{"formula": "Hf₀.₅Zr₀.₅O₂ (polar orthorhombic, No. 29) doped with Sc on 6.25% of cation sites and F on 3.12% of anion sites", "case": "stress-free, one quasi-random Hf15Zr15Sc2O62F2 cell, single domain, axis 1 the long one and 3 along the polarization as counted from fluorite", "xc": "HSE06", "remark": "not checked against measurements", "elastic constant C11 [GPa]": 360, "elastic constant C22 [GPa]": 403, "elastic constant C33 [GPa]": 400, "elastic constant C23 [GPa]": 130, "elastic constant C13 [GPa]": 100, "elastic constant C12 [GPa]": 136}
{"formula": "wurtzite GaN with In on 16.7% of the cation sites", "case": "(0001) film at +2% biaxial strain, one quasi-random Ga40In8N48 cell, single domain", "xc": "LDA", "remark": "not checked against measurements", "elastic constant C11 [GPa]": 303, "elastic constant C12 [GPa]": 105, "elastic constant C13 [GPa]": 93, "elastic constant C33 [GPa]": 329, "elastic constant C44 [GPa]": 89}
{"formula": "polar orthorhombic Hf₀.₂₅Zr₀.₇₅O₂ (space group Pca2₁)", "case": "stress-free, one quasi-random Zr24Hf8O64 cell, single domain, axis 1 the long one and 3 along the polarization as counted from fluorite", "xc": "HSE06", "remark": "not checked against measurements", "elastic constant C11 [GPa]": 363, "elastic constant C22 [GPa]": 410, "elastic constant C33 [GPa]": 402, "elastic constant C23 [GPa]": 132, "elastic constant C13 [GPa]": 103, "elastic constant C12 [GPa]": 139}
{"formula": "polar o-Hf₀.₅Zr₀.₅O₂ with 12.5% of the cations replaced by Y and 3.12% of the O sites left vacant as compensation", "case": "(001) film at +2% biaxial strain, one quasi-random Hf14Zr14Y4O62 cell, single domain, axis 1 the long one and 3 along the polarization as counted from fluorite", "xc": "PBEsol", "remark": "not checked against measurements", "elastic constant C11 [GPa]": 247, "elastic constant C22 [GPa]": 328, "elastic constant C33 [GPa]": 331, "elastic constant C23 [GPa]": 106, "elastic constant C13 [GPa]": 84, "elastic constant C12 [GPa]": 79}